1T-SnSe2 / r²SCAN+D3(BJ) / computed minimum vertical band gap 1.476 eV [observed: smallest direct gap 1.97 eV (CdI2 type, single crystal, 77 K, allowed direct transitions, optical absorption edge)]
trigonal Mg4SiGeO8 [P3m1, no. 156] / PBEsol / B0 118 GPa
PbSi4C5 [I-4] / PBEsol / static k value 13
half-Heusler TaPtGa / vdW-DF3-opt1 / lowest q = 0 optical phonon frequency ν_opt (minus sign if imaginary) 170.9 cm-1